Calculated properties

## the reaction Ru(CH2CHCHCH2)(PhEt)* + O* → Ru(PhEt)* + CH2CHCHCH2O* on Ru(10-11), PhEt: ethylbenzene
harmonic transition-state theory on rev-vdW-DF2 results
remark: this method missed its lab check on barriers; the barrier may be far too high, as the path may not begin at the reactant's lowest pose; an earlier saddle may be higher
lg(k$_{rev}$/s⁻¹) at 300 °C, site-normalised, unit coverages: 1.2

## reaction Ir(EtCp)(chd)* → Ir(EtCp)* + chd* on Ir(100), chd: 1,3-cyclohexadiene
harmonic transition-state theory on optB88-vdW//rev-vdW-DF2 results
remark: the same calculation in rev-vdW-DF2 missed its lab check on barriers; a much lower path may exist; DFT didn't follow the whole path
lg(k$_{rev}$/s⁻¹) at 300 °C, site-normalised, unit coverages: -44.8
log10 of the reactive sticking probability at 300 °C: -12.4

## the reaction Rh(C2H4)2(Cp)* + H* → Rh(C2H4)2* + CpH* on Rh(100)
harmonic transition-state theory on RPBE//rev-vdW-DF2 results
remark: the path may rise further; the barrier may be far too high, as the path may not begin at the reactant's lowest pose; only an estimate, as no saddle converged
lg(k$_{rev}$/s⁻¹) at 300 °C, site-normalised, unit coverages: -2.0